Crystal & Symmetry & System & Functional & Result \\
\hline
Cd3 O8 V2 & No. 14 & temperature: 300 & Boltzmann equation in r²SCAN & r2SCAN average phonon linewidth-to-frequency ratio at 300 K 7.6 %; off-diagonal share of κ_lat at 300 K with the r2SCAN meta-GGA 59 % \\
Br3 In1 & No. 147 & temperature: 300 & Boltzmann equation in r²SCAN & r2SCAN average phonon linewidth-to-frequency ratio at 300 K 4.1 %; off-diagonal share of κ_lat at 300 K with the r2SCAN meta-GGA 34 % \\
Cs4 Hg3 In4 Te12 Zn1 & No. 15 & temperature: 300 & Boltzmann equation in r²SCAN & r2SCAN average phonon linewidth-to-frequency ratio at 300 K 9.1 % \\
orthorhombic CsReO4 & - & temperature: 300 & Boltzmann equation in r²SCAN & r2SCAN average phonon linewidth-to-frequency ratio at 300 K 60.5 % \\